Compound	System	Method	Remark	Ir 4f7/2 binding energy (referenced to the Fermi level, calibrated to one measured line) [eV]	Ir 4f7/2 binding energy shift relative to the substrate peak [eV]
bare Ir(111)	surface Ir atom (bonded to 9 Ir, and to S of the adsorbate; 0.1 Å above the adsorbate-free surface's top heavy atom) beside intact adsorbed MeSH, coverage 0.98 per nm²	PBEsol ΔSCF on r2SCAN+rVV10 geometries	its lab check passed, but had no case like this	60.68	-0.12